Simulation summary

hydroxylated monoclinic HfO2(-111), with 2.3 terminal OH and 2.3 bridging OH per nm², F atom (bonded to C; one of 5 alike) of intact adsorbed hexafluoroacetylacetone (enol), coverage 0.76 per nm² by PBEsol ΔSCF on r2SCAN+rVV10 geometries (remark: not checked against measurements; at best metastable, as a reacted form is lower; a bond of the surface opens) → F 1s binding energy shift with respect to F bonded to C in Hhfac vapor, average of 5 like atoms -0.99 eV